{"compound": "In3NAsSb", "space_group": "P3m1", "method": "PBEsol", "volume [Å³/atom]": 25.4}
{"compound": "SiC3O8", "space_group": "C2", "method": "SevenNet-l3i5 (machine-learned potential)", "volume [Å³/atom]": 9.1}